Relaxed structures from a DFT study of the aqueous cleavage of the Si-Si bond of SiF2-Si on an edge of a ten-atom cage cut from silicon and capped with H, as on a (100) face (a cluster model of silicon) by acid hydrolysis with H3O⁺; 3 further explicit waters

They can include metastable forms and fragments. Learned potentials proposed many of the starting structures.

The reactants' complex (2 F, 23 H, 4 O and 10 Si atoms, charge +1, singlet), relaxed in B3LYP-D4 in a continuum of water:
39
pbc="F F F"
F 2.496 -0.865 -0.205
Si 1.504 0.422 -0.419
F 2.315 1.601 0.375
Si 1.372 0.869 -2.717
Si 0.471 -1.096 -3.644
Si -1.613 -1.564 -2.665
Si -3.056 0.252 -3.033
Si -2.171 2.196 -2.056
Si -0.085 2.686 -3.017
Si -1.922 1.87 0.255
Si -0.539 0.015 0.661
Si -1.401 -1.92 -0.352
O -0.511 -1.055 4.819
O 1.911 -1.033 3.935
O 2.535 1.377 3.27
O 2.064 -2.689 1.972
H 2.74 1.149 -3.234
H 0.3 -0.905 -5.109
H 1.418 -2.221 -3.42
H -2.177 -2.792 -3.296
H -3.23 0.463 -4.497
H -4.391 -0.04 -2.442
H -3.094 3.345 -2.288
H 0.503 3.901 -2.391
H -0.24 2.933 -4.476
H -1.326 3.077 0.889
H -3.249 1.616 0.878
H -0.288 -0.174 2.113
H -2.734 -2.229 0.232
H -0.487 -3.062 -0.074
H -1.085 -0.467 4.302
H 1.957 -1.676 3.137
H -0.585 -0.739 5.735
H 0.95 -1.015 4.281
H 2.165 -0.09 3.629
H 3.414 1.623 3.602
H 2.566 1.549 2.312
H 2.299 -2.211 1.156
H 1.204 -3.099 1.78

The products' complex (2 F, 23 H, 4 O and 10 Si atoms, charge +1, singlet), relaxed in B3LYP-D4 in a continuum of water:
39
pbc="F F F"
F -1.294 -3.169 -0.918
Si -2.038 -1.821 -0.443
F -3.606 -2.17 -0.631
Si -1.667 -1.275 1.797
Si 0.222 -2.329 2.743
Si 2.194 -1.054 2.952
Si 1.768 1.232 3.27
Si 0.4 2.014 1.529
Si -1.704 1.069 1.95
Si 1.341 1.514 -0.569
Si 2.07 -0.709 -0.764
Si 3.494 -1.26 1.01
O -2.469 1.745 -1.93
O -1.083 1.635 -4.293
O -1.628 -0.72 -1.567
O -0.507 -0.724 -3.916
H -2.869 -1.823 2.489
H 0.505 -3.573 1.977
H -0.211 -2.729 4.111
H 2.935 -1.6 4.126
H 1.081 1.465 4.571
H 3.067 1.961 3.295
H 0.26 3.496 1.631
H -2.091 1.426 3.343
H -2.75 1.593 1.031
H 2.539 2.388 -0.719
H 0.391 1.861 -1.659
H 2.691 -0.924 -2.101
H 4.66 -0.337 1.072
H 4 -2.652 0.862
H -2.175 2.387 -1.263
H -3.433 1.851 -1.982
H 0.913 -1.634 -0.65
H -0.697 0.332 -4.132
H -0.312 2.226 -4.276
H 0.455 -0.876 -3.895
H -1.992 0.216 -1.603
H -1.593 1.83 -3.466
H -0.868 -0.863 -2.982

An intermediate (2 F, 23 H, 4 O and 10 Si atoms, charge +1, singlet), relaxed in B3LYP-D4 in a continuum of water:
39
pbc="F F F"
F 0.958 -1.099 1.229
Si -0.802 -1.006 0.72
F -2.516 -1.03 0.412
Si -0.337 -2.361 -1.147
Si 1.767 -1.795 -2.018
Si 1.83 0.496 -2.539
Si 0.155 0.963 -4.119
Si -1.95 0.448 -3.212
Si -1.967 -1.86 -2.761
Si -2.278 1.797 -1.312
Si -0.64 1.307 0.297
Si 1.438 1.842 -0.654
O 2.479 0.104 2.782
O 0.77 1.43 4.161
O -1.123 -1.632 2.294
O -0.148 -1.013 4.471
H -0.372 -3.817 -0.815
H 2.04 -2.558 -3.271
H 2.853 -2.128 -1.054
H 3.163 0.838 -3.119
H 0.214 2.403 -4.499
H 0.384 0.163 -5.355
H -3.002 0.763 -4.224
H -1.688 -2.567 -4.045
H -3.318 -2.292 -2.308
H -3.649 1.597 -0.767
H -2.184 3.22 -1.752
H -0.854 2.127 1.53
H 1.455 3.269 -1.086
H 2.547 1.672 0.326
H 1.88 0.734 3.322
H 3.107 0.643 2.265
H 1.868 -0.395 2.126
H 1.068 1.932 4.939
H 0.208 2.032 3.642
H -2.07 -1.789 2.442
H -0.558 -1.285 3.509
H -0.844 -1.113 5.146
H 0.12 -0.041 4.441

An intermediate (2 F, 23 H, 4 O and 10 Si atoms, charge +1, singlet), relaxed in B3LYP-D4 in a continuum of water:
39
pbc="F F F"
F 0.724 -0.507 -2.816
Si 0.543 0.03 -1.26
F -0.419 1.369 -1.852
Si 2.098 1.427 -0.189
Si 0.851 3.275 0.547
Si -0.923 2.539 1.905
Si -0.002 1.435 3.764
Si 1.226 -0.439 3.057
Si 2.976 0.308 1.679
Si -0.246 -1.909 1.963
Si -1.173 -0.839 0.092
Si -2.375 1.043 0.817
O -1.64 -1.136 -4.297
O 1.706 -1.596 -0.793
O -2.489 0.989 -3.37
O 0.512 -3.822 -1.435
H 3.18 1.845 -1.126
H 1.714 4.172 1.367
H 0.343 4.064 -0.607
H -1.702 3.723 2.374
H 0.889 2.366 4.512
H -1.09 1.005 4.686
H 1.804 -1.126 4.25
H 3.845 -0.825 1.261
H 3.814 1.254 2.469
H 0.448 -3.166 1.574
H -1.335 -2.269 2.914
H -2.052 -1.759 -0.686
H -3.427 0.632 1.789
H -3.054 1.703 -0.331
H -0.746 -1.176 -3.904
H -2.193 0.033 -3.783
H -2.106 -1.922 -3.967
H 2.607 -1.594 -1.159
H 1.305 -2.488 -1.054
H -1.744 1.252 -2.757
H -3.285 0.865 -2.819
H 0.468 -4.425 -0.675
H 0.946 -4.333 -2.138

An intermediate (2 F, 23 H, 4 O and 10 Si atoms, charge +1, singlet), relaxed in B3LYP-D4 in a continuum of water:
39
pbc="F F F"
F -1.773 -0.209 3.595
Si -0.687 -0.45 2.428
F 0.624 -0.918 3.249
Si -1.408 -2.041 0.896
Si 0.34 -2.778 -0.512
Si 0.357 -1.967 -2.722
Si -1.831 -1.623 -3.49
Si -2.835 -0.004 -2.12
Si -3.322 -1.119 -0.117
Si -1.481 1.905 -1.873
Si 0.741 1.515 -1.195
Si 1.499 0.078 -2.888
O -0.396 1.058 1.849
O 3.068 1.505 3.163
O 0.885 2.856 3.156
O 2.845 0.296 0.873
H -1.81 -3.179 1.772
H 0.195 -4.261 -0.547
H 1.633 -2.484 0.169
H 1.013 -3.033 -3.538
H -2.63 -2.881 -3.463
H -1.777 -1.153 -4.904
H -4.151 0.392 -2.708
H -4.257 -2.243 -0.4
H -3.974 -0.226 0.881
H -2.193 2.795 -0.904
H -1.577 2.604 -3.193
H 1.36 2.836 -1.588
H 1.326 0.545 -4.299
H 2.957 -0.213 -2.734
H 2.919 0.758 1.781
H 0.276 2.189 2.672
H 0.04 1.15 0.938
H 3.098 0.868 3.9
H 3.896 2.014 3.219
H 0.528 3.011 4.051
H 1.791 2.382 3.242
H 2.682 -0.657 1.022
H 2.027 0.681 0.34
